According to r²SCAN, Ca1 O3 Tl4 (Cc) has a magnetic moment per atom of 0.00 μB per atom.
According to r²SCAN, As1 Mn1 Ni1 (F-43m) has a magnetic moment per atom of 1.34 μB per atom.
At the r²SCAN level, the (310) surface of TbNbO4 (I41/amd) shows a surface energy per unit area of 0.81 J/m².
At the HSE06 level, In7 Ir9 S24 (C2/m) shows a computed minimum direct energy gap of 1.73 eV.
At the r2SCAN+rVV10 level, Mg2 S4 Sn1 (P2/m) shows a volume per atom of 20.0 Å^3/atom.
At the ensemble Monte Carlo (on r2SCAN's valleys corrected by HSE06) level, Al2 Be1 Se4 (I-42m) (bands: hse06, direction: fastest, kelvin: 300, field: 100, length: 50) shows an electron peak velocity v_peak of 1.27 10⁷ cm/s, an E-field to attain 90% of max. electron velocity of 97 kV/cm, an electron drift velocity reduction from E_peak to 2E_peak of 13 %, an electron drift velocity at 100 kV/cm of 1.16 10⁷ cm/s, an average carrier energy for electrons under a 100 kV/cm applied field of 0.099 eV and an average electron velocity over the first 50 nm at 100 kV/cm of 1.14 10⁷ cm/s.
Measurements on CaSnO3 (Pnma) find a thermal conductivity of 0.03 W/(cm K) (337.4 K, specimen density 5.08 g/cm3, 0.57% water absorption, second run). At the Boltzmann equation in r2SCAN level, ilmenite-type calcium tin oxide (temperature: 300) shows an average κL at 300 K (BTE, r2SCAN) of 11.82 W/(m K), a smallest principal value of the lattice thermal conductivity tensor at 300 K calculated with the r²SCAN functional of 9.10 W/(m K), a max-to-min anisotropy ratio of the phonon thermal conductivity at 300 K from r²SCAN BTE calculations of 1.45, a mean relative spectral width of the phonon modes at 300 K from Boltzmann transport theory at the r²SCAN level of 1.50 % and a proportion of κL due to wave-like phonon tunnelling at 300 K (Boltzmann equation, r2SCAN) of 2.41 %.
According to a photodiode's simulation (drift-diffusion, with HSE06's gap and carriers and r2SCAN's spectrum), Al4 Bi2 In1 Sb3 (C2) has a bandwidth (BW) as a photodiode of 59.88 GHz, a η × f_3dB of 42.83 GHz, a saturation current density J_sat of 25382.4 A/cm² and a quantum efficiency under 940 nm illumination of 72 %.
According to r2SCAN, from the optical spectrum, Co1 I3 Ti4 (Amm2) (wavelength: 555, thickness: 200) has an intraband plasma energy ħω_p of 1.12 eV.
In the lab, BS (rhombohedral (r-BS), R-3m) shows an optical gap of 3.1 eV (powder, absorption onset at 400 nm, p-type, UV-vis absorption). According to HSE06, BS (C2/m) has a computed band gap Eg of 3.31 eV.
According to r²SCAN, Pd4 S1 Sr5 (010) (Immm) has a surface energy per unit area of 0.38 J/m².
According to r2SCAN+rVV10, c-trizirconium tetranitride (I-43d) has a formation enthalpy of -1.84 eV per atom.